Computed values

r²SCAN-L predicts that La₆InSn₃ (Pmm2) (remark: doubtful) has a N(E) within ~0.2 eV of E_F of 1.091 states/eV per atom. r2SCAN predicts that NbCuNi₆ (Cmmm) (-2% (001) biaxial strain) has a N(E) within ~0.2 eV of E_F of 0.958 states/eV per atom, a strain energy E_s of 10.09 meV atom⁻¹ and a mean in-plane normal stress in the tension-positive convention of -7.301 GPa. HISS predicts that TiNi (Pmma) (in the TiPd lattice) has a N(E) within ~0.2 eV of E_F of 0.638 states/eV per atom and an average band velocity magnitude at E_F of 2.852 10⁵ m/s. PBEsol gives W₄Rh (I4/m) (in the W₄Ag lattice) a N(E) within ~0.2 eV of E_F of 1.056 states/eV per atom, an unscreened plasma energy averaged over polarisation directions of 4.817 eV, an intraband plasma frequency ω_p (E ∥ ab) of 4.626 eV, a ħω_p,c of 5.177 eV, a bulk resistivity × MFP, directional mean of 8.621 10⁻¹⁶ Ω m² and a bulk resistivity × MFP, basal plane of 9.467 10⁻¹⁶ Ω m².